a 2-atom Co cluster on monolayer WS2, lowest form found, unreacted with the surface / HSE06+D3(BJ)//r2SCAN+rVV10 (remark: the same calculation in r2SCAN+rVV10 missed its lab check; rests on an intact structure that is metastable against reacting with the surface) / binding energy per atom against isolated adatoms (positive if bound): 0.24 eV / energy to detach one atom as an isolated adatom: 0.49 eV / binding energy per atom against free atoms (positive if bound): 1.46 eV
W_2 on clean Ge(100)-p(2×2) with buckled dimers, lowest form found, including any reaction with the surface / GGA-PBEsol (remark: the same calculation in r2SCAN+rVV10 missed its lab check; may include a change of the surface itself; an atom lies within the surface; it reacts with the surface, and a lower structure may well be missing) / binding energy per atom against isolated adatoms (positive if bound): 0.27 eV / energy per atom relative to the bulk metal: 2.33 eV / binding energy per atom against free atoms (positive if bound): 6.81 eV
a 6-atom Ru cluster on bare wurtzite ZnO(10-10), lowest form found, unreacted with the surface / r2SCAN+rVV10 (remark: this method missed its lab check; rests on an intact structure that is metastable against reacting with the surface) / binding energy per atom against isolated adatoms (positive if bound): 2.04 eV / energy to detach one atom as an isolated adatom: 3.19 eV / energy to split into adsorbed clusters of 4 and 2 atoms: 3.61 eV
Ti_2 on θ-TaN(0001) terminated by 1 ML NH at the next N sites, lowest form found, including any reaction with the surface / RPBE (remark: the same calculation in r2SCAN+rVV10 missed its lab check; it reacts with the surface, and a lower structure may well be missing; an idealized termination) / binding energy per atom against isolated adatoms (positive if bound): -0.02 eV / energy per atom relative to the bulk metal: -1.33 eV / binding energy per atom against free atoms (positive if bound): 6.14 eV
Ag_5 cluster adsorbed on Ag(111), lowest form found, unreacted with the surface / r2SCAN+rVV10 (remark: this method missed its lab check) / binding energy per atom against isolated adatoms (positive if bound): 0.29 eV / energy to detach one atom as an isolated adatom: 0.48 eV / energy per atom relative to the bulk metal: 0.48 eV / binding energy per atom against free atoms (positive if bound): 2.69 eV / energy to split into adsorbed clusters of 3 and 2 atoms: 0.84 eV
Sb_6 adsorbed on F-covered α-cristobalite SiO2(101) (4.9 F/nm²), lowest form found, unreacted with the surface / r2SCAN+rVV10 (remark: this method missed its lab check) / binding energy per atom against isolated adatoms (positive if bound): 2.14 eV / energy to detach one atom as an isolated adatom: 2.56 eV / binding energy per atom against free atoms (positive if bound): 2.31 eV / energy to split into adsorbed clusters of 4 and 2 atoms: 1.31 eV / energy to split into adsorbed clusters of 3 and 3 atoms: 2.71 eV
a 5-atom Ta cluster on TiN(111), with a full layer of O in the places of the next N, lowest form found, unreacted with the surface / RPBE (remark: the same calculation in r2SCAN+rVV10 missed its lab check; a larger cell may hold a lower, longer shape; rests on an intact structure that is metastable against reacting with the surface; a cluster reacted with the surface in this method; an idealized termination; the flat form isn't level) / binding energy per atom against isolated adatoms (positive if bound): 0.00 eV / energy per atom relative to the bulk metal: 2.20 eV / binding energy per atom against free atoms (positive if bound): 5.28 eV / energy to split into adsorbed clusters of 3 and 2 atoms: 2.96 eV
a 4-atom Pd cluster on bare WC(0001), ending in W, lowest form found, unreacted with the surface / GGA-PBEsol (remark: the same calculation in r2SCAN+rVV10 missed its lab check; a larger cell may hold a lower, longer shape) / binding energy per atom against isolated adatoms (positive if bound): 0.12 eV / energy to detach one atom as an isolated adatom: 0.16 eV / energy per atom relative to the bulk metal: -0.58 eV / binding energy per atom against free atoms (positive if bound): 5.02 eV / energy to split into adsorbed clusters of 2 and 2 atoms: 0.30 eV